Computed values

the reactant complex of the gas-phase ligand exchange AlF3 + SiH(CH3)3 → AlHF2 + SiF(CH3)3, singlet by ωB97M-V//ωB97X-D3(BJ) (remark: not checked against measurements) → ΔH(298 K) relative to separated reactants -65.7 kJ/mol
a-Si3N4 surface at coverages of 4.3 nm⁻² for NH2 and 4.3 nm⁻² for NH, etch step (*N)2(*NH)Si(NH2) + HF(g) → (*N)(*NH)SiF(NH2) + *NH (HF breaking the Si-N back bond (to *N), with a neighbouring group of the surface as the proton's relay), at the silicon atom originally bound to nitrogen at 1.71, 1.71, 1.81 and 1.85 Å, with the 1.85 Å bond being cleaved, 1.16 nm² slab model by RPBE//r²SCAN+rVV10 (remark: r2SCAN+rVV10 missed its lab check on barriers; a higher saddle may lie on the way; its edge-sharing tetrahedra may be unusually reactive; one patch of a glass that a learned potential made; one site of one small amorphous model; the saddle covers only a later part of the step; the surface is metastable, as it has a lower form) → activation energy relative to an intermediate 1.06 eV, transition state energy E_TS referenced to the free reactants 0.47 eV
RuCl4 on Zn/Ru(0001) at an Zn precoverage of 15.7 atoms/nm², 1.02 nm² of surface per periodic cell by RPBE//rev-vdW-DF2 (remark: the same calculation in rev-vdW-DF2 missed its lab check on clean surfaces; it may split as it lands) → change in adsorption energy relative to the clean surface (positive = weaker binding) 2.03 eV
gaseous Zr2(C6H15NSi)2(NMe2)4 in the saturated vapor over solid Zr2(C6H15NSi)2(NMe2)4 (C6H15NSi has SMILES CC[Si]([N-2])(CC)CC), hypothetical molecular crystal isostructural with its titanium counterpart, space group P21/c, 2 formula units per primitive cell by r²SCAN+rVV10//rev-vdW-DF2 (remark: the same calculation in rev-vdW-DF2 missed its lab check on differences between like compounds; melting and decomposition are ignored) → mole fraction in the saturated vapor at a total pressure of 1 Torr 1
reaction Si2H6* + Br* -> SiH3SiH2* + HBr* on silicon-terminated Mo3Si(110) precovered with 7.4 Br/nm², 1.35 nm² of surface per periodic cell by RPBE//rev-vdW-DF2 (remark: the layer rearranges into a higher form than its reference, and a lower one may exist; the barrier may be too low, as DFT didn't follow the whole path; it binds differently on the clean surface) → TS energy shift, covered minus clean surface, gas-referenced 3.56 eV
reaction HI* → H* + I* on Mo(110) precovered with 1.7 PhEt per nm², 1.75 nm² cell, PhEt: ethylbenzene by optB88-vdW//rev-vdW-DF2 (remark: the same calculation in rev-vdW-DF2 missed its lab check on clean surfaces' barriers; the search may have missed a lower arrangement of the layer; any barrier to entering the layer is left out; the saddle is mainly another motion than the bond's breaking) → TS energy vs. gas-phase reactant -0.82 eV
phosphosilicate glass with one P to eight Si (modelled as Si32P4O74), reaction P=O + HCl → P(Cl)-OH of one molecule with one P=O bond, at one 1.45 Å bond picked as typical, with the attacked P bonded to O at 1.45, O at 1.57, O at 1.57 and O at 1.58 Å, and the double bond's O to 1 P by rev-vdW-DF2 on r²SCAN+rVV10 geometries (remark: barely checked against measurements; the glass is a bond-switching model; probably about 0.2 eV too low, to judge by coupled cluster on molecules) → transition-state energy relative to the gas-phase molecule and pristine glass 1.05 eV, ΔE‡ relative to the molecule's lowest minimum beside the bond 1.14 eV
aqueous conversion of [NbO(C10H13N2O8)(H2O)] (distorted pentagonal bipyramidal, singlet, ligand bound by 2 amine N and 3 carboxyl O, protonated at carboxyl O) to [Nb(C10H12N2O8)(OH)(H2O)] (square antiprismatic, singlet, ligand bound by 2 amine N and 4 carboxyl O), balanced by liquid water; ligand, in any protonation state: ethylenediaminetetraacetate by PBE0-D3(BJ)/SMD//B3LYP-D4 with no outer waters (remark: not checked against measurements) → standard free energy change ΔG° at 25 °C 1.4 kJ/mol
zinc(II) oxide, C-on-O substitution, spin state with total moment 0 μB for defect charge +4 and 1 μB for defect charge +3 by HSE06 + one-dimensional multiphonon theory (remark: the same atoms are lower as another defect; one charge is never the lowest (negative U); an unsure charge correction; from an extrapolated curve; near or past the s-wave limit, so it only shows fast capture; such values missed their lab check badly, and real capture can be far faster) → electron capture cross-section σ_n at 300 K via direct multiphonon emission, defect charge q = +4 before capture 1.2e-11 cm², electron capture cross-section σ_n at 150 K via direct multiphonon emission, defect charge q = +4 before capture 2.8e-11 cm², electron capture cross-section σ_n at 450 K via direct multiphonon emission, defect charge q = +4 before capture 7e-12 cm², direct multiphonon rate coefficient for electron capture at T = 300 K into the defect with initial charge q = +4 0.00029 cm³/s, activation energy of the electron capture cross-section near 300 K, charge state +4 -0.03 eV
gaseous SiOF, name: fluorooxosilicon by binary-encounter-Bethe (BEB) theory on G0W0 levels//ωB97X-D3(BJ) (remark: not checked against measurements) → position of the maximum in the electron ionisation cross-section 90 eV
tetragonal HfO2:Ca,W (P42/nmc, 3.12% Ca and 3.12% W relative to all cations), 0 GPa, Hf30CaWO64 quasirandom supercell, single configuration by HSE06 on r²SCAN+rVV10 geometries (remark: not checked against measurements) → theoretical band gap (counting any defect levels) 4.14 eV
amorphous Hf2Si2O5N2, reaction Hf-N + H2 → Hf-H + H-N of one molecule with one Hf-N bond, at one 2.46 Å bond picked as typical, with the attacked Hf bonded to 5 O and 3 N, and the leaving N to 1 Si and 3 Hf at angles of 94°, 94° and 127° to the bond by PBE0-D3(BJ) on r²SCAN+rVV10 geometries (remark: a learned potential made the glass) → theoretical band gap at Γ of the host cell before the molecule is added 5.32 eV, theoretical reactant-state energy gap of the cell at the Gamma point (molecule alongside) 5.27 eV, theoretical supercell band gap at Γ in the product state 5.10 eV